| crystal | space group | case | lab value | theory | cohesive energy per atom [eV/atom] |
|---|---|---|---|---|---|
| NH4Cl phase III | - | - | NH4Cl (solid, Pm-3m): cohesive energy = 1779.4 kJ/mol (enthalpy of atomisation at 298 K) | DFT (r2SCAN) | 3.24 |
| tetragonal BiOI | - | - | - | r²SCAN+rVV10 | 3.38 |
| TiAl3-type Pt3V | - | - | - | DFT (r2SCAN) | 5.95 |
| tetragonal Nb5Ge3 | - | structure from r2SCAN relaxation | - | RPA | 6.36 |
| GaY | No. 63 | structure from r2SCAN relaxation | - | RPA | 4.25 |
| H-phase AlTi2N | - | - | - | r²SCAN+rVV10 | 5.92 |
| Mg7Si4O16H2 | No. 5 | - | - | DFT (r2SCAN) | 5.62 |
| barite (BaSO4) | - | structure from r2SCAN relaxation | cohesive energy = 2929 kJ/mol (298.15 K, enthalpy of atomisation at 298 K) | diffusion Monte Carlo | 5.09 |
| thortveitite-type Mn2P2O7 | No. 12 | - | - | r²SCAN+rVV10 | 5.47 |
| YbCd6 | I23 | - | - | r²SCAN+rVV10 | 1.69 |
| CsB3O5 | No. 19 | - | - | DFT (r2SCAN) | 6.27 |
| InZr2C MAX phase | - | - | - | DFT (r2SCAN) | 6.18 |
| GaMo4S8 | F-43m | - | - | r²SCAN+rVV10 | 4.92 |
| fcc Pd | - | - | cohesive energy = 376.6 kJ/mol, or 3.903 eV per atom | DFT (r2SCAN) | 4.10 |
| ZnIn2Te4 | I-4 | - | - | r²SCAN+rVV10 | 2.90 |
| alpha-Mo3Bi2O12 | - | - | - | DFT (r2SCAN) | 5.18 |
| D024 TiPd3 | P63/mmc | - | - | r²SCAN+rVV10 | 5.23 |
| half-Heusler CdLiP | No. 216 | - | - | DFT (r2SCAN) | 2.59 |
| alpha-WB | No. 141 | - | cohesive energy = 7.73 eV per atom (tetragonal, atomization energy from thermochemical data at 298 K) | r²SCAN+rVV10 | 7.74 |
| TaCl4 | No. 12 | geometry from r2SCAN plus rVV10 nonlocal correlation | - | diffusion Monte Carlo | 4.16 |
| FeBr2 | No. 164 | - | cohesive energy = 3.09 eV per atom (heats of formation) | r²SCAN+rVV10 | 3.33 |
| Ruddlesden–Popper Ti2Sr3O7 | - | - | - | DFT (r2SCAN) | 6.28 |
| rock-salt SrTe | - | - | cohesive energy = 660 kJ/mol, or 3.42 eV per atom (heats of formation) | r²SCAN+rVV10 | 4.26 |
| rock-salt ThC | Fm-3m | - | cohesive energy = 7.35 eV per atom (cubic, atomization energy from thermochemical data at 298 K) | r²SCAN+rVV10 | 7.46 |
| CdSb | No. 61 | - | - | DFT (r2SCAN) | 1.91 |
| MnSn2 | I4/mcm | - | - | r²SCAN+rVV10 | 3.50 |
| CeTl2P2S7 | No. 14 | - | - | DFT (r2SCAN) | 3.87 |
| ilmenite TiFeO3 | - | - | - | DFT (r2SCAN) | 6.12 |
| MnGeO3 | No. 61 | - | - | DFT (r2SCAN) | 4.98 |
| CsGeI3 | R3m | - | - | DFT (r2SCAN) | 2.59 |
| BaV2O6·H2O | No. 19 | - | - | DFT (r2SCAN) | 5.38 |
| 3R-CrCuO2 | - | - | - | DFT (r2SCAN) | 5.02 |